DFT results

formula  space group  case  method  result
MoZrSi4  P2, monoclinic  under biaxial strain of +0.8% in the (010) plane  MACE-MPA-0 (machine-learned potential)  elastic strain energy 1.953 meV per atom; mean in-plane stress (negative in compression) 2.579 GPa
layered perovskite Ti3La2Na2O10  -  under biaxial strain of +3% in the (001) plane  DFT (PBEsol)  elastic strain energy 16.85 meV per atom; mean in-plane stress (negative in compression) 7.308 GPa
magnesium metasilicate  R3c, rhombohedral  uniaxial strain ∥ [1-100]: -1.6%  MACE-MPA-0 (machine-learned potential)  elastic strain energy 2.640 meV per atom; uniaxial tensile stress (negative in compression) -6.190 GPa
ZrSi2O6  C222, orthorhombic  biaxially strained by +4.5% in the (001) plane, cell otherwise fixed  CHGNet 0.3.0 (machine-learned potential)  elastic strain energy 44.78 meV per atom; mean in-plane stress (negative in compression) 8.761 GPa
Sn2HfGeO8  Pmmm, orthorhombic  under biaxial strain of +1.6% in the (100) plane  DFT (PBEsol)  elastic strain energy 5.851 meV per atom; mean in-plane stress (negative in compression) 4.899 GPa
wurtzite cadmium sulfide  P63mc, hexagonal  under biaxial strain of -2.4% in the (0001) plane  WC  elastic strain energy 8.752 meV per atom; mean in-plane stress (negative in compression) -2.351 GPa
silica  C2221, orthorhombic  uniaxial strain ∥ [001]: +2%  DFT (PBEsol)  elastic strain energy 0.565 meV per atom; uniaxial tensile stress (negative in compression) 0.773 GPa
B1 yttrium nitride  -  uniaxial strain ∥ [110]: -1.6%  DFT (PBE)  elastic strain energy 3.770 meV per atom; uniaxial tensile stress (negative in compression) -4.903 GPa
PbSiCl6  P312  +0.75% shear strain between [11-20] and [0001]  PBE+D3(BJ)  elastic strain energy 0.002 meV per atom; tangential stress 0.002 GPa
SnSi3  P3m1, trigonal  +1.5% [11-20]/[0001] shear strain  PET-OMAD-S (machine-learned potential)  elastic strain energy 0.505 meV per atom; tangential stress 0.454 GPa
ZnMgO2  R-3m, rhombohedral  uniaxial strain ∥ [0001]: -0.75%  rigid-ion Morse (force field)  elastic strain energy 0.460 meV per atom; uniaxial tensile stress (negative in compression) -2.106 GPa
MoNbN2  P-3m1, trigonal  under biaxial strain of -0.8% in the (0001) plane  PET-OMat-S (machine-learned potential)  elastic strain energy 2.511 meV per atom; mean in-plane stress (negative in compression) -4.874 GPa